First-principles data

DFT-r2SCAN gives the point defect Zn_Si in 3C-SiC (most stable geometry for each charge state) (remark: not checked against measurements) a relaxation volume ΔV_rel of the -2 charge state, Fermi energy at the valence band edge of 5.6 Å^3, a relaxation volume in charge state -2 with the Fermi level at the conduction band minimum of 6.5 Å^3, a change in formation energy per unit tensile biaxial strain in the (001) plane for charge state -2 with the Fermi level at the valence band maximum of -107 meV/% and a dE^f/dε under [110] uniaxial tension, charge state -2, E_F = E_V of -57 meV/%.